Q: What does r2SCAN on r2SCAN+rVV10 geometries give for a surface Ru atom (bonded to 9 Ru, and to C of the adsorbate; level with the adsorbate-free surface's top heavy atom; one of 4 alike) beside intact adsorbed PhSH on bare Ru(0001) surface (adsorbed at a surface density of 0.99 × 10¹⁴ per cm²) (remark: at best metastable, as a reacted form is lower)?
A: The Ru Bader charge (ground state) is 0.10 e, the final-state Bader charge of Ru, including the core-hole charge is -0.20 e and the CLS_max − CLS_min for Ru 3d5/2 over like atoms (initial state) is 0.11 eV.

Task: estimate the r²SCAN result for a vacancy of Hf in HfSiO4 (space group I41/amd) (net spin 0 μB at charge 0 and 1 μB at charge -1) (remark: one charge is never the lowest (negative U); such energies were too low in their lab check).
Answer: vertical PL energy, conduction band electron captured by the defect at q = 0 1.06 eV and E_abs for hole photoemission to the valence band from q = 0 (vertical) 4.93 eV

Task: estimate the rev-vdW-DF2 result for NO/NiSi(111), Ni/Si-terminated surface (A = 1.16 nm²) (remark: not checked against measurements).
Answer: adsorption energy per adsorbate averaged over the adlayer, 0.9 per square nanometre, negative if bound -2.82 eV

Task: estimate the ωB97M-V/C-PCM//B3LYP-D4 result for the aqueous cleavage of the Ge-O bond of Ge(OH)3-OH by HF with H3O⁺ (3 further explicit waters, etchant at 1 mol/L, its parts already together, associative path) (remark: this method missed its lab check).
Answer: Gibbs free energy of the reactant complex relative to the separated reactants at 25 °C 29.0 kJ mol⁻¹, relative Gibbs energy of TS1 (Ge-F bond forming and H transfer, 25 °C, separated reactants taken as zero) 42.4 kJ mol⁻¹, Gibbs free energy of the first intermediate (adduct) relative to the separated reactants at 25 °C 35.2 kJ mol⁻¹, ΔG of the second intermediate vs. separated reactants (adduct, 25 °C) 4.1 kJ mol⁻¹, G(INT3, adduct) − G(separated reactants) at 25 °C -4.5 kJ mol⁻¹ and G_rel of the 3rd TS (Ge-O bond-breaking step, T = 25 °C, zero at isolated reactants) 9.5 kJ mol⁻¹

Experiment gives SiC (4H, P63mc) a defect level below the conduction band of 0.18 eV (for Cr, donor).
Q: What does DD-r2SCAN give for Cr on Si's site in 4H-SiC (space group P63mc) (in its lowest form at each charge) (remark: its two charges lie on unlike sites or axes; not checked against measurements)?
A: The donor level (+1/0) above E_v is 0.13 eV, the pressure coefficient of the (+1/0) transition level relative to the valence band maximum is 11 meV/GPa and the shift per unit pressure of the (+1/0) trap depth measured from the conduction band edge, E_C − E_T is -8 meV/GPa.

Q: What does ωB97M-V//ωB97X-D3(BJ) give for the removal of one chlorine atom from an isolated GeCl3(NH2) molecule to leave GeCl2(NH2) (remark: not checked against measurements)?
A: The D_0 is 3.85 eV.

Task: estimate the PBE0-D3(BJ)//ωB97X-D3(BJ) result for the gas-phase ion-pair formation e⁻ + InMe2(CF3) → InMe(CF3)⁺ + CH3⁻ + e⁻ (remark: not checked against measurements).
Answer: reaction threshold energy from thermochemistry at 0 K 9.41 eV

Task: estimate the r2SCAN+rVV10 result for AlCl3 adsorbed on bare Al(111) (coverage 0.91 per nm², intact).
Answer: shortest Al–Al adsorbate–surface bond 2.59 Å, shortest interfacial Cl-Al bond, adsorbate Cl to substrate Al 2.53 Å and largest Δd(Al-Cl) on adsorption 0.172 Å

Task: estimate the r2SCAN+rVV10 result for H2O/a-Al2O3 with 7.2 surface OH groups per nm² (undissociated, 0.90 molecules/nm²) (remark: one small patch, and a learned potential made the glass; the surface is metastable, as it has a lower form).
Answer: shortest interfacial O-Al bond, adsorbate O to substrate Al 2.18 Å, shortest H···acceptor distance in an O-H···O hydrogen bond from the adsorbate 1.67 Å and largest Δd(O-H) on adsorption 0.037 Å

Task: estimate the r2SCAN+rVV10 result for an antipolar Pbca HfO2 (100) slab in vacuum (6 cation layers) (orientation given for a 10.0 × 5.2 × 5.0 Å bulk cell, excess oxygen bound as peroxide, 1 O per 26 Å² cell on each surface) (remark: not checked against measurements).
Answer: average net cation charge from Bader analysis in cation layer 1 from the surface, mean of both surfaces 2.62 e, average net cation charge from Bader analysis in cation layer 2 from the surface, mean of both surfaces 2.66 e and average net cation charge from Bader analysis in cation layer 3 from the surface, mean of both surfaces 2.66 e

Task: estimate the r2SCAN+rVV10 result for PCl3 adsorbed on H-terminated Si(111), with one H on each top Si atom (undissociated, 0.87 molecules/nm²) (remark: not checked against measurements).
Answer: ΔE_ads (negative means binding) -0.33 eV

Task: estimate the HSE06 on r2SCAN geometries result for an O atom (bonded to 2 In and 1 Ga; 3.28 Å from the defect) at an O vacancy holding one H (charge -1; as H on metal; the missing O was bonded to 2 In and 1 Ga; nearest metals Zn at 1.7 Å, In at 2.0 Å, In at 2.5 Å, Zn at 3.0 Å and Ga at 3.5 Å) in InGaZnO4 (amorphous, quench rate = 270 K/ps) (remark: such values missed their lab check; a learned potential made the glass; it may ionize in a larger cell; metals trap two of the electrons, and in HSE06 such forms are almost never as stable as charge +1).
Answer: electric quadrupole coupling constant C_Q of the O-17 nucleus 5.94 MHz

Task: estimate the LAK + defect scattering theory result for off-center Cl on Hf's site in HfSi2 (space group Cmcm) (remark: not checked against measurements).
Answer: isotropic average of the dilute-limit defect resistivity per at.% 80.8 μΩ cm per at.%

Task: estimate the r2SCAN+rVV10//rev-vdW-DF2 result for the surface reaction SiH4(ad) → SiH3(ad) + H(ad) on the Si termination of C54-TiSi2(111) in the presence of 17.6 preadsorbed Ti atoms per nm² (A = 1.36 nm²) (remark: not checked against measurements; may include the slab's own magnetism; an adsorbed state may be short-lived; it may split as it lands; the program warned about an electronic state).
Answer: ΔE_r (each adsorbed species calculated separately) -2.68 eV

Q: What does a collision-limit estimate on CCSD(T)//PBE0-D3(BJ) give for the gas-phase reaction ScCl2(NCO) → ScCl2 + NCO (remark: not checked against measurements)?
A: The log₁₀ of the upper-bound high-pressure-limit rate coefficient in s⁻¹ at 200 °C is -38.3, the log₁₀ of the upper-bound high-pressure-limit rate coefficient in s⁻¹ at 300 °C is -28.4 and the log₁₀ of the upper-bound high-pressure-limit rate coefficient in s⁻¹ at 400 °C is -21.5.

Task: estimate the LAK + defect scattering theory result for Mo_i in CoSi2 (space group Fm-3m) (remark: not checked against measurements).
Answer: dρ_0/dc (c → 0) 15.1 μΩ cm per at.%

Task: estimate the rev-vdW-DF2//r2SCAN+rVV10 result for the reaction Ga* + 3 F* + 3 HBr(g) → Ga vacancy + GaBr3(g) + 3 HF(g) at a top Ga atom (originally bonded to 3 F and 2 O) on fluorine-passivated β-Ga2O3(010) with 11.6 fluorine atoms per nm² (cell area 1.37 nm²) (remark: r2SCAN+rVV10 missed its lab check on which materials etch; the surface is metastable, as it has a lower form).
Answer: ΔE_overall per atom removed 2.45 eV

Task: estimate the r2SCAN+rVV10 result for the band of the C-C stretch of CH3 bonded to C (mixed with the rock of CH3 bonded to C; skeletal bend at S bonded to C and two Cu; one mode per cell) at the reacting site after the step EtSH → SEt* + H* (EtSH dissociates at a bond to H) on bare Cu(111) (0.9 nm² cell) (remark: not checked against measurements; the product may have lower forms).
Answer: I_IR per cell (E ⊥ surface) 0.4 km/mol

Q: What does B2GP-PLYP-D3(BJ)//ωB97X-D3(BJ) give for the gas-phase dissociative electron attachment e⁻ + EtNH2 → CH2NH2 + CH3⁻ (parent molecule: ethylamine) (remark: not checked against measurements)?
A: The reaction threshold energy from thermochemistry at 0 K is 3.42 eV.

Task: estimate the transition-state theory on HSE06-D3(BJ)//r2SCAN+rVV10 result for tetrakis(tert-butoxo)hafnium adsorbed on a full inhibitor layer of trimethoxy(propyl)silane (bound by Si(nPr)(OMe)3 + H* → SiC5H13O2* + CH4O; 2.8 per nm²) on OH-terminated amorphous SiO2 (4.1 OH nm⁻²) (supercell area of 1.45 nm²) (remark: not checked against measurements; one patch of a glass that a learned potential made; the slab has a lower form; with estimated vibrations).
Answer: base-10 logarithm of the rate constant for desorption of the intact molecule in s⁻¹ at 150 °C 11.6

Q: What does r²SCAN give for Mg17Ba2 (space group R-3m) (DFT-r2SCAN optimised crystal structure)?
A: The (ρ₀λ)_a, constant mean free path is 23.3 ×10⁻¹⁶ Ω m², the ρλ along the c axis at constant λ is 19.2 ×10⁻¹⁶ Ω m² and the ρ×λ figure of merit (constant mean free path, from the isotropic average of the conductivity tensor) is 21.8 ×10⁻¹⁶ Ω m².

Q: What does LAK ΔSCF on r2SCAN geometries give for a Ga atom (with a share of the trapped electrons; neighbours O at 1.89, 1.92 and 1.92 Å; nearest metal Zn at 2.53 Å; 1.62 Å from the defect) at an O vacancy (charge 0; the missing O was bonded to 1 In, 1 Ga and 1 Zn; nearest metals Ga at 1.6 Å, Zn at 1.7 Å, In at 2.3 Å, In at 3.0 Å and Zn at 3.1 Å) in amorphous multicomponent oxide with In, Ga and Zn cations in a mole ratio of 4:2:3 (remark: not checked against measurements; a learned potential made the glass)?
A: The Ga 2p core-level binding energy shift relative to the Ga average in the defect-free film is -0.54 eV.

Task: estimate the DLPNO-CCSD(T)/CBS//B3LYP-D4 plus ωB97M-V/SMD solvation result for the aqueous cleavage of the Si-N bond of Si(OH)3-NH2 (a cluster model of silicon nitride) by acid hydrolysis with H3O⁺ (3 further explicit waters, etchant at 1 mol/L, associative path) (remark: this method missed its lab check; ωB97M-V's Si-N barriers are far below those from measured etch rates).
Answer: effective activation Gibbs energy at 25 °C (maximum rise above the lowest preceding minimum, reactants included) 32.7 kJ mol⁻¹ and log10 of the per-bond transition state theory rate in s⁻¹ at 25 °C in 1 M etchant 7.1

Task: estimate the harmonic transition-state theory on optB88-vdW//rev-vdW-DF2 result for the surface reaction chain-C6(ads) → CCCC(ads) + C2(ads) on the Si-terminated (10-12) surface of NbSi2 (chain-C6: a chain of bare carbon atoms) (remark: the same calculation in rev-vdW-DF2 missed its lab check on barriers).
Answer: 200 °C forward rate constant, log10(k/s⁻¹) 3.8, 300 °C forward rate constant, log10(k/s⁻¹) 5.6, 400 °C forward rate constant, log10(k/s⁻¹) 6.8 and log10 of the reverse rate coefficient in s⁻¹ per surface site at 300 °C, for unit coverages of the reacting species 4.9